Calculated properties

Calculations on an O vacancy with added H near the interface of amorphous HfO2 on amorphous SiO2 (2.7 Å into the amorphous HfO2 from interface 1) with HSE06 (remark: one site in one model; includes a wider rearrangement of the stack; a lower structure may be missing; the passivant doesn't stay bonded at the defect; a nearby site is lower; a lower state of another sort isn't counted; not checked against measurements) yield a binding energy (positive if bound) relative to a free H atom (Fermi level at the VBM of amorphous HfO2) of 4.93 eV.

Calculations on the sublimation 1/2 Fe2(C9H20N3)2(hmds)2(s) → FeC15H38N4Si2(g) (C9H20N3 has SMILES CCN(CC)C(=[N-])N(CC)CC) (molecular crystal, space group P-1, 2 formula units per primitive cell) with rev-vdW-DF2 (remark: this method missed its lab check on differences between like compounds; the crystal's bond lengths may be wrong, to judge by measurements; this functional's sublimation energies depend on the pseudopotentials) yield a static sublimation energy (no vibrations) of 245.1 kJ/mol and a sublimation enthalpy at 298 K (estimated as the static energy minus 2RT) of 240.1 kJ/mol.

With r2SCAN molecular dynamics, we obtain for the recoil ejection of S from the surface of S/Mo(110) at a coverage of 14.3 atoms/nm² (kick along the outward normal to the S atom, which has 1 S-Mo bond to the surface and is outermost, 0.84 nm² cell at 0 K) (remark: this method missed its lab check on differences between elements' cohesive energies) a threshold recoil energy of 6.07 eV and a ratio of the threshold recoil energy to the frozen-atom removal energy of 1.31.

Calculations on the reaction Ni(NH3)* + 2 F* → Ni vacancy + NiF2(NH3)(g) at a top Ni atom (originally bonded to 5 F) on (110) NiF<sub>2</sub> (1.20 nm² cell) with r2SCAN+rVV10 (remark: not checked against measurements) yield a desorption energy of the etch product of 6.18 eV.

With HISS, we obtain for Ga substituting for Al near the interface of Al<sub>2</sub>O<sub>3</sub> on Al<sub>0.25</sub>Ga<sub>0.75</sub>N(0001) (4.8 Å into the amorphous Al2O3 from interface 1, the Ga face, (0001), of Al0.25Ga0.75N against Al2O3, at a site bonded to 4 O) (remark: one site in one model; the same calculation in HSE06 missed its lab check) an effective correlation energy U (charge -1) of -0.83 eV.

Calculations on Mg solute at the (11-22)[1-100] symmetrical tilt grain boundary in hcp Ru (substituting on the most open Ru site, one solute atom per 0.95 nm²) with r2SCAN (remark: this method missed its lab check) yield a segregation energy from a substitutional site in bulk Ru (negative if bound) of -0.48 eV.

With RPBE on r2SCAN geometries, we obtain for one impact of a neutral 50 eV Ar atom on Cu(111) without adsorbates (incident along the normal, on a line that passes 1.39 Å from Cu at the top and 1.43 Å from Cu at the top, slab at 0 K, at the moment of the greatest force on the projectile) (remark: not checked against measurements; one trajectory, not a mean) a potential energy (relative to the slab at rest and the projectile far away) of 24.03 eV.

Calculations on the band of the umbrella of CH3 bonded to O (one mode per cell) at the reacting site before the step OMe* + H* → MeOH (earlier: MeOH dissociates at a bond to H) on uncovered (111) face of iridium (1.0 nm² cell) with rev-vdW-DF2 (remark: such values missed their lab check in r2SCAN+rVV10) yield a harmonic wavenumber of 1373 cm-1.

With rev-vdW-DF2, we obtain for the reaction Ru(tmm)(CO)3* → Ru(tmm)(CO)2* + CO* on Al-terminated RuAl(100) precovered with 6.2 CH3 per nm² (1.61 nm² cell, tmm: trimethylenemethane) (remark: DFT didn't follow the whole path) a Ru-C distance in the transition state (breaking bond) of 3.03 Å, a magnitude of the transition state's imaginary frequency (rigid slab) of 30 cm-1, a net Bader charge on the adsorbate in the transition state of -2.64 e and a zero-point correction to the forward barrier of -0.04 eV.

Calculations on an O atom (bonded to 2 Ga and 1 Zn; 2.90 Å from the defect) at an O vacancy holding one H (charge +1; as H on metal; the missing O was bonded to 2 Ga and 1 Zn; nearest metals Ga at 1.8 Å, Ga at 1.8 Å, Zn at 2.6 Å, Zn at 3.2 Å and Ga at 3.4 Å) in amorphous In-Ga-Zn oxide (In:Ga:Zn = 1:3:6) with r2SCAN (remark: such values missed their lab check; a learned potential made the glass) yield a quadrupole coupling C_Q of ¹⁷O of 5.07 MHz and a field-gradient asymmetry η of 0.57.

Calculations on Mg on In's site next to Si on In's site in bixbyite In2O3 (Ia-3) (charge 0, C1 symmetry, local vibrational mode: the 3rd highest of 6 found about its light atoms) with r2SCAN (remark: its lab check passed, but had no case like this; the structure may be metastable in r2SCAN; further local modes may be missing) yield an isotope shift of the harmonic wavenumber (³⁰Si in place of ²⁸Si at the defect's Si) of -7.9 cm-1 and an isotope shift of the harmonic wavenumber (¹⁸O in place of ¹⁶O at an O 1.69 Å from the defect's Si) of -21.3 cm-1.

With HSE06, we obtain for Ga substituting for Al near the interface of Al<sub>2</sub>O<sub>3</sub> on GaN(0001) (4.8 Å into the amorphous Al2O3 from interface 1, the Ga face, (0001), of GaN against Al2O3, at a site bonded to 4 O) (remark: one site in one model) a net spin moment (charge state -1) of 1 μB, a length of the Ga atom's shortest bond, to O (charge state -1) of 1.858 Å, an intrinsic atomic orbital (IAO) charge of the Ga atom (charge state -1) of 0.83 e and a largest Hirshfeld spin of one atom, on Ga (charge state -1) of 0.50 μB.

Calculations on one impact of a neutral 25 eV Xe atom on freestanding 1L h-BN (incident along the normal, on a line that passes 0.71 Å from B at the top and 0.73 Å from N at the top, slab at 0 K) with r2SCAN molecular dynamics (remark: not checked against measurements; one trajectory, not a mean) yield a number of the slab's bonds left broken of 0.00.

With PBEsol on HSE06 geometries, we obtain for a Si dangling bond (backed by three O) with Al in place of the Si (charge 0; 3.2 Å into the amorphous SiO2 from the interface; nearest its centre are Al at 0.0 Å, O at 1.7 Å and O at 1.7 Å) in a stack of SiO2 on Si(001) (remark: atoms' shifts narrowly missed their lab check; one small model of the interface) an initial-state Si 2p binding-energy shift caused by the defect (one atom 3.1 Å from the defect's centre) of -0.19 eV, an initial-state O 1s binding-energy shift caused by the defect (mean over 2 atoms 3.5 Å from the defect's centre) of 0.01 eV, an initial-state O 1s binding-energy shift caused by the defect (one atom 3.6 Å from the defect's centre) of -0.03 eV, an initial-state O 1s binding-energy shift caused by the defect (one atom 3.8 Å from the defect's centre) of -0.04 eV, an initial-state Si 2p binding-energy shift caused by the defect (one atom 3.8 Å from the defect's centre) of 0.07 eV and an initial-state O 1s binding-energy shift caused by the defect (one atom 3.9 Å from the defect's centre) of -0.05 eV.

With PBEsol (partly with r2SCAN force constants) + T-matrix and Boltzmann transport, we obtain for a Be-for-Sn substitution (BeSn) in rutile stannic oxide (No. 136) (charge -2, Be relaxed off the site, no free-carrier scattering, 1e20 defects/cm³) (remark: the same calculation in r2SCAN missed its lab check on dopants that give free carriers; the defect's scattering is probably a little low) a mean phonon-defect scattering rate (1.5 THz) of 7.3 ns⁻¹, a mean phonon-defect scattering rate (2 THz) of 29 ns⁻¹, a mean phonon-defect scattering rate (3 THz) of 95 ns⁻¹, a mean phonon-defect scattering rate (4 THz) of 110 ns⁻¹, a mean phonon-defect scattering rate (6 THz) of 140 ns⁻¹ and a mean phonon-defect scattering rate (8 THz) of 130 ns⁻¹.

Calculations on a metal with a share of the trapped electrons at an O vacancy holding one H (charge -1; with two electrons trapped on metals) in amorphous In-Ga-Zn oxide (In:Ga:Zn = 2:1:3) with LAK on r2SCAN geometries (remark: such values missed their lab check; a learned potential made the glass; most sites may ionize in a larger cell; some sites include a lasting rearrangement of the glass; most sites are probably less stable than at charge +1) yield a size of the quadrupole coupling C_Q of ⁷¹Ga (mean over 6 sites where that is Ga) of 19.4 MHz, a size of the quadrupole coupling C_Q of ⁷¹Ga (lowest of 6 sites where that is Ga) of 14.2 MHz, a size of the quadrupole coupling C_Q of ⁷¹Ga (highest of 6 sites where that is Ga) of 26.6 MHz and a scatter (1σ) of the size of the quadrupole coupling C_Q of ⁷¹Ga (over 6 sites where that is Ga) of 4.7 MHz.

Calculations on a Ru-for-Ge substitution (RuGe) in ordered GeSe<sub>0.75</sub>S<sub>0.25</sub> (No. 2) (an ordered alloy, on the 2i site with 1 S + 2 Se neighbours at a mean 2.53 Å) with r2SCAN+rVV10 with HSE06 band edges (remark: a charge may not be stable) yield a zero phonon line (hole capture at charge -1) of 0.96 eV, a relaxation energy (hole capture at charge -1) of 0.36 eV, a mean phonon energy (hole capture at charge -1) of 17 meV, a lower bound on the Huang Rhys factor (hole capture at charge -1) of 21.8, a classical barrier to nonradiative capture (hole capture at charge -1) of 0.25 eV and an emission width at 300 K (hole capture at charge -1) of 0.33 eV.

With r2SCAN, we obtain for gallium substituted into the Σ9 (221)[1-10] symmetric tilt grain boundary of fcc aluminum (one Ga atom per 0.48 nm² of boundary, pulled along its normal at 0 K with the lateral lattice held, 80-site bicrystal 5.6 Å across at its narrowest with boundaries 14 Å apart, strain counted from the clean bicrystal's length) (remark: a rearranged structure's, as it gave way in part first, so it may depend much on the loading steps) a distance between the Al-Al neighbours that the load stretches most (at the highest stress) of 4.22 Å, a radius of the largest void, to the nearest nucleus (at the highest stress) of 2.4 Å and a largest lateral slip between neighbouring atoms (at the highest stress) of 0.6 Å.

With LC-ωPBE-D3(BJ)/SMD//B3LYP-D4, we obtain for the aqueous Si-Si cleavage reaction between HF and the Si(OH)<sub>3</sub>-SiH(SiH<sub>3</sub>)<sub>2</sub> cluster model of silicon (3 further explicit waters, etchant at 1 mol/L, associative path) (remark: this method missed its lab check; in ωB97M-V/SMD it lies below a neighboring minimum, so is no barrier from that side) a Gibbs energy of the third transition state relative to the separated reactants (H transfer, 25 °C) of 49.6 kJ/mol.

Calculations on the band of the O-H stretch of weakly hydrogen-bonded OH bonded to Si (one mode per cell) at the reacting site before the step O-Ru(EtCp)* + N2H4 → O-Ru(NHNH2)* + EtCpH (earlier: Ru(EtCp)(dmpd) binds at O-H and loses dmpd as Hdmpd; dmpd = 2,4-dimethylpentadienyl) on OH-terminated α-cristobalite SiO<sub>2</sub>(101) with 4.9 single Si-OH groups per nm² (1.6 nm² cell) with rev-vdW-DF2 yield a mean length of the stretching bonds of 0.982 Å.

With harmonic transition-state theory on RPBE//rev-vdW-DF2, we obtain for the AlH–F bond-breaking step AlHF* → AlH* + F* on Al-terminated D023-ZrAl<sub>3</sub>(110) a log10 of the forward rate constant in s⁻¹ (200 °C) of 9.1, a log10 of the forward rate constant in s⁻¹ (300 °C) of 9.8, a log10 of the forward rate constant in s⁻¹ (400 °C) of 10.3 and a log10 of the backward rate constant in s⁻¹ (300 °C, per site at unit coverages) of 10.6.

With r2SCAN on HSE06 geometries, we obtain for the vacancy–Ga complex (VMg–GaMg) in periclase (magnesia) (charge +2, spin 3/2, about C2v symmetry, nucleus: O with 5 Mg at 2.09 to 2.20 Å, 2.97 Å from the atom with the most spin, mean of 2 alike) (remark: in a test radical the isotropic part was over 25% off the all-electron value) an isotropic ¹⁷O hyperfine coupling a of -20.8 MHz and an axial ¹⁷O hyperfine coupling b (A∥ = a + 2b) of -21.3 MHz.

With a collision-limit estimate on r2SCAN-D4//PBE0-D3(BJ), we obtain for the gas-phase reaction LaCp2Et → LaCp2 + Et (remark: not checked against measurements) a log10 of an upper bound on the high-pressure rate constant in s⁻¹ (200 °C) of -6.3, a log10 of an upper bound on the high-pressure rate constant in s⁻¹ (300 °C) of -1.9 and a log10 of an upper bound on the high-pressure rate constant in s⁻¹ (400 °C) of 1.3.

With optB88-vdW//rev-vdW-DF2, we obtain for the reaction SiFN(CH3)2* → N(CH3)2* + SiF* on Mo/Si-terminated tetragonal MoSi2(110) (remark: not checked against measurements) a reaction energy (each species adsorbed separately) of 0.45 eV.